[DFT (PBE)] corundum-type Rh2O3, (0001)-plane biaxial strain: +0.8%: lowest q = 0 optical phonon frequency ν_opt (minus sign if imaginary) = 186.7 cm-1
[PET-OMat-S (machine-learned potential)] tetragonal Pb2BiTaO6 (space group P4/mmm, tetragonal): volume = 16 Å³/atom
[r2SCAN+rVV10] monoclinic HfPtS2Se2 (space group Pm, monoclinic), -3% uniaxial strain parallel to [010]: theoretical Eg = 0.6 eV
[DFT (PBEsol)] paraelectric LiNbO3, 6 GPa: conduction-band effective mass = 0.60 mₑ
[LAK] rhombohedral NiAl (space group R-3m, rhombohedral): density of states within about 0.2 eV of the Fermi energy = 0.380 states/eV per atom, mean magnitude of the group velocity on the Fermi surface = 6.537 10⁵ m/s
[DFT (PBE)] orthorhombic SrAl3Ga (space group Cmmm, orthorhombic): theoretical Eg = 0.0 eV
[DFT (PBEsol)] rhombohedral MgZnSn2O6 (space group R3, rhombohedral), (0001)-plane biaxial strain: +0.75%: volume = 11 Å³/atom
[r2SCAN meta-GGA] tetragonal MgZn3O4 (space group I-42m, tetragonal), (100)-plane biaxial strain: -1.5%: E_strain = 1.779 meV atom⁻¹, average in-plane stress (tensile positive) = -1.654 GPa
[DFT (PBE)] AgInSn (space group P3m1): volume = 24 Å³/atom
[DFT (PBEsol)] monoclinic Ga7AlAs8 (space group Pm, monoclinic): volume = 23 Å³/atom
[r2SCAN meta-GGA] LiHS (space group Ama2) (remark: without LO-TO splitting): highest Γ-point phonon frequency = 2660 cm-1
[DFT (PBEsol)] orthorhombic CsCaI2Br (space group Pmmm, orthorhombic): volume = 41 Å³/atom
[DFT (PBE)] trigonal BeZnSe2 (space group P3m1, trigonal), +1.5% [0001]/[11-20] shear strain (remark: without LO-TO splitting): highest Γ-point phonon frequency = 492 cm-1
[vdW-DF-cx] trigonal WTaS4 (space group P-3m1, trigonal): formation enthalpy = -1.3 eV atom⁻¹
[DFT (PBE)] 8H-ZnS (space group P63mc), -1% uniaxial strain along [0001]: E_strain = 0.766 meV atom⁻¹, applied uniaxial stress (σ > 0 for tension) = -1.125 GPa
[DFT (PBE)] η-Hf3N2, -1% uniaxial strain parallel to [0001]: cell length a = 3.227 angstrom, c-axis lattice parameter = 23.10 angstrom, mass density = 13.48 g/cc, average nearest-neighbour interatomic distance = 2.268 angstrom, shortest center-to-vertex distance in the N coordination polyhedron = 2.258 angstrom, largest N–ligand distance in the first coordination shell = 2.284 angstrom [measured: unstrained Hf3N2 (ε, R-3m): a = 3.206, c = 23.26 Å (X-ray powder diffraction)]